With hybrid DFT (HSE06), we obtain for a Ge atom (bonded to 1 N at 1.92 Å and 3 Ge at 2.44 to 2.54 Å; bonded to the added N; 1.9 Å into the Ge from the interface) at a Ge dangling bond (backed by three Ge) with N in place of the Ge (charge -1; spin moment 1 μB; 1.1 Å into the Ge from the interface) in a stack of Al2O3/Ge(001) interface (remark: one small model of the interface) an intrinsic-atomic-orbital (IAO) charge of Ge (ground state) of 0.32 e.
With hybrid DFT (HSE06), we obtain for a Ge atom (bonded to 4 Si at 2.38 to 2.40 Å; 3.9 Å from the defect's centre; 0.7 Å into the Si0.5Ge0.5 from the interface) at a Si vacancy (charge 0; 2.0 Å into the Si from the interface) in a stack of pseudomorphic Si0.5Ge0.5 on Si(001) (remark: one small model of the interface) an intrinsic-atomic-orbital (IAO) charge of Ge (ground state) of -0.09 e.